Simulation summary

## low-density amorphous InGaZnO4 (5.53 g/cm³), hydroxyl's O at interstitial H (charge +1)
DFT-r2SCAN results
remark: such values missed their lab check; a learned potential made the glass; some sites aren't minima in HSE06; some sites include a lasting rearrangement of the glass
mean magnitude of the ¹⁷O quadrupolar coupling constant C_Q over 37 sites: 5.99 MHz
minimum absolute nuclear quadrupole coupling constant C_Q of oxygen-17 among 37 sites: 3.21 MHz
maximum magnitude of the ¹⁷O quadrupolar coupling constant C_Q over 37 sites: 7.44 MHz
variability (1 SD) in the magnitude of the ¹⁷O QCC (C_Q) across 37 sites: 0.94 MHz
unsigned ¹⁷O QCC (C_Q), avg. of the 7 O(1 Ga, 2 Zn) sites: 6.02 MHz
size of the quadrupole coupling C_Q of ¹⁷O, mean over the 6 sites where it's bonded to 2 In: 6.44 MHz

## corundum (Al2O3), N(O)-Ca(Al) pair, charge -1, spin 1/2, about C1 symmetry, nucleus: N with 3 Al at 1.86 to 1.96 Å and 1 Ca at 2.31 Å, part of the defect and with the most spin
DFT-HSE06 results
atomic p spin population ρ_p (PAW sphere): 0.542 electrons

## free-standing (0001) La2O3 slab (hexagonal, P-3m1) comprising 4 cation layers, 1 × (3 O → 2 N) per face per 53 Å² cell, 2×2 surface cell, indices w.r.t. the 3.9 × 3.9 × 6.1 Å cell
HSE06 on r²SCAN+rVV10 geometries results
remark: not checked against measurements; the k-mesh can miss a band edge
ionisation energy I (mean of top and bottom faces): 4.54 eV
χ (mean of both faces): 1.91 eV
calculated energy gap (counting any surface states): 2.6 eV

## Ga2O3 (space group R-3c), corundum-type structure, in shear on (0001) along [1-100], other stresses relaxed
HSE06 on r²SCAN geometries results
remark: on a coarse k-mesh that may miss the band edges
E_g at the highest stress reached with r2SCAN: 3.96 eV

## β-ZrF4(100) slab with one ZrF4 unit added, reaction Zr* + en(g) → Zr(en)* (en = ethylenediamine) at the added Zr atom (originally bonded to 6 F), cell area 1.54 nm²
r²SCAN+rVV10 results
remark: not checked against measurements
energy change on ligand uptake: -3.25 eV

## SiHCl3(ad) → SiCl3(ad) + H(ad) on Co/Si-terminated CoSi(100) precovered with 8.5 × 10¹⁴ Cl atoms/cm², A = 1.17 nm²
harmonic transition-state theory on RPBE//rev-vdW-DF2 results
remark: the layer rearranges into a higher form than its reference, and a lower one may exist; any barrier to entering the layer is left out; may be too fast, as any rise to the separated fragments isn't counted
decadic logarithm of the reactive sticking coefficient at 300 °C in the absence of blocking by the layer: -37.3

## baddeleyite-type HfO2, Y(Hf)-N(O) pair, defect charge -1, S = 1/2, O position (4 × Hf, d_avg = 2.20 Å), ~C1 point symmetry
DD-PBE0 on HSE06 geometries results
remark: this charge is never the stable one
total spin population on the Hf atoms: -0.01 electrons
total spin population on the N atoms: 0.81 electrons
total spin population on the O atoms: 0.17 electrons
total spin population on the Y atoms: 0.03 electrons

## protonolysis reaction BBr3(g) + PH3(g) → BBr2PH2(g) + HBr(g)
ωB97X-D3(BJ) results
molar reaction entropy Δ_rS at T = 298 K and p = 1 bar: 8.4 J/(mol K)
change in zero-point energy on reaction: -1.4 kJ mol⁻¹